Computed values

We ran DFT-PBEsol on AlGa₂LaNi₄ in R-3m, #166 and found that its lowest optical phonon frequency at Γ (imaginary shown as negative) is 76.33 cm⁻¹.
When Ag₃Co₆Ru in P3m1, #156 ([1-100] axis strained uniaxially by +1.2%) is calculated with DFT-PBEsol, the magnetic moment per atom is 0.9 μB per atom.